Simulation summary

Within r²SCAN ΔSCF, an O atom (of a hydroxyl; neighbours Ga at 1.94 Å (which has 4 O), Zn at 2.08 Å (4 O), Zn at 2.11 Å (4 O); H at 0.986 Å; 0.99 Å from the defect) at interstitial H (charge +1; as a hydroxyl; nearest metals Zn at 2.5 Å, Ga at 2.5 Å, Zn at 2.5 Å, Ga at 2.7 Å and Zn at 3.0 Å) in low-density amorphous InGaZnO$_4$ (5.53 g/cm³) (remark: a learned potential made the glass; without the cell's charged background, about 0.2 eV higher per unit of positive charge) is found to have a core-level O 1s binding-energy shift (relative to its element's mean in the defect-free film) of 2.53 eV.